Simulation summary

Q: What does r2SCAN meta-GGA give for MoZn3 [P6_3/mmc]?
A: The volume-normalised absorption cross-section of a small spherical particle in water over 400–700 nm is 11 μm²/μm³ and the volume-normalised absorption cross-section of a small spherical particle in water over 700–1350 nm is 4.8 μm²/μm³.